Computed values

orthorhombic InTi₂ (Cmcm), (001) in-plane biaxial strain of -1.5% / r2SCAN+SOC / volume per atom: 18.0 A^3/atom
orthorhombic HgCu₂SiS₂Se₂ (Fmm2) / r2SCAN / ΔH_f: -0.43 eV per atom